Calculations on gaseous HfCl4(CO)⁺ (doublet, cation of: carbonyltetrachlorohafnium) with ωB97X-D3(BJ) yield a zero-point energy E_ZP of 0.334 eV, a harmonic frequency of the softest vibrational mode of 45 cm-1 and a highest harmonic frequency ω_max of 2362 cm-1.
Calculations on gaseous TaO2⁺ (singlet, cation of: tantalum dioxide) with ωB97X-D3(BJ) yield a zero-point energy E_ZP of 0.155 eV.
With ωB97X-D3(BJ), we obtain for gaseous P(OH)2⁻ (triplet, in loosely held pieces, anion of: dihydroxophosphorus) (remark: a ground state's spin is unsure) a zero-point energy E_ZP of 0.725 eV, a harmonic frequency of the softest vibrational mode of 56 cm-1 and a highest harmonic frequency ω_max of 3900 cm-1.
With ωB97X-D3(BJ), we obtain for gaseous W(CO)4(N2)⁺ (doublet, cation of: tetracarbonyl(dinitrogen)tungsten) a zero-point energy E_ZP of 1.109 eV.
With ωB97X-D3(BJ), we obtain for gaseous InHMe⁺ (singlet, cation of: hydrido(methyl)indium) a zero-point energy E_ZP of 1.157 eV, a harmonic frequency of the softest vibrational mode of 436 cm-1 and a highest harmonic frequency ω_max of 3184 cm-1.
With ωB97X-D3(BJ), we obtain for gaseous GeF4(OH2) (name: aquatetrafluorogermanium) a zero-point energy E_ZP of 0.957 eV, a harmonic frequency of the softest vibrational mode of 100 cm-1 and a highest harmonic frequency ω_max of 3906 cm-1.
Calculations on gaseous Al(O)Me (name: methyloxoaluminium) with ωB97X-D3(BJ) yield a zero-point energy E_ZP of 1.056 eV, a harmonic frequency of the softest vibrational mode of 175 cm-1 and a highest harmonic frequency ω_max of 3155 cm-1.
With ωB97X-D3(BJ), we obtain for gaseous NbOCl (name: chlorooxoniobium) a zero-point energy E_ZP of 0.099 eV.
With ωB97X-D3(BJ), we obtain for gaseous PhNHMe⁺ (doublet, cation of: N-methylaniline) a zero-point energy E_ZP of 4.004 eV.
Calculations on gaseous CF3I⁺ (doublet, cation of: trifluoroiodomethane) with ωB97X-D3(BJ) yield a zero-point energy E_ZP of 0.381 eV, a harmonic frequency of the softest vibrational mode of 169 cm-1 and a highest harmonic frequency ω_max of 1377 cm-1.
With ωB97X-D3(BJ), we obtain for gaseous InFBr⁺ (singlet, cation of: bromofluoroindium) a zero-point energy E_ZP of 0.078 eV.
Calculations on gaseous Nb(O)Me3 (name: trimethyloxoniobium) with ωB97X-D3(BJ) yield a zero-point energy E_ZP of 2.910 eV.